Calculated properties

Crystal & Space group & System & Method & Remark & Griffith work of fracture after relaxation (both fracture surfaces together) [J/m²] \\
\hline
Cu (copper) & Fm-3m, cubic & brittle cleavage along a (111) sheet of Y solutes occupying Cu lattice sites, 4.52 Y atoms/nm² (1 per 4 primitive surface cells), charge-neutral supercell, cleaved between atomic layers 2.06 Å apart & r2SCAN+rVV10 on r2SCAN geometries & not checked against measurements & 2.07 \\